At the PBEsol+DMFT level, CaNNbO2 in P4mm, tetragonal shows a largest persistent d-electron local moment in the paramagnet of 0.000 μB and a max. d-shell μ_inst of 1.453 μB.
According to PBEsol+DMFT, FePd3 in I4/mmm, tetragonal has a largest persistent d-electron local moment in the paramagnet of 3.005 μB and a max. d-shell μ_inst of 3.106 μB.
At the PBEsol+DMFT level, Al4ScTi2 in I4/mmm, tetragonal shows a largest persistent d-electron local moment in the paramagnet of 0.325 μB, a max. d-shell μ_inst of 1.685 μB and a quasiparticle mass enhancement factor m*/mb of 1.199.
According to PBEsol+DMFT, B2Ni3Sc in P6/mmm, hexagonal has a largest persistent d-electron local moment in the paramagnet of 0.056 μB, a max. d-shell μ_inst of 1.052 μB and a quasiparticle mass enhancement factor m*/mb of 1.169.
According to PBEsol+DMFT, F6Li2MoNa in R-3, rhombohedral (ε = +3% along [0001], all other strain components zero) has a largest persistent d-electron local moment in the paramagnet of 2.881 μB and a max. d-shell μ_inst of 2.971 μB.
According to PBEsol+DMFT, HfNbAsP in P63mc has a largest persistent d-electron local moment in the paramagnet of 0.109 μB, a max. d-shell μ_inst of 1.744 μB and a quasiparticle mass enhancement factor m*/mb of 1.087.
According to PBEsol+DMFT, FeMn4 in I4/m, tetragonal (6 GPa) has a largest persistent d-electron local moment in the paramagnet of 1.439 μB and a max. d-shell μ_inst of 2.225 μB.
According to PBEsol+DMFT, tau-manganese aluminum (uniaxially strained by -0.5% along [100]) has a largest persistent d-electron local moment in the paramagnet of 2.523 μB and a max. d-shell μ_inst of 2.939 μB.